First-principles data

α-cristobalite SiO2(101) with 4.9 single silanols per nm², band of the bend of OH bonded to Hf and Si (mixed with the Si-O stretch of OH bonded to Si; bend of OH bonded to Si; 2 modes per cell) at the reacting site before the step Hf-O-H* + Zr(NMe2)4 → Hf-O-Zr(NMe2)3* + HNMe2 (earlier: HfCl4 binds at O-H and loses Cl as HCl, then H2O replaces the grafted group's Cl with OH, releasing HCl (three times)), 1.6 nm² cell by r²SCAN+rVV10 => contrib. of named motion to band 36 %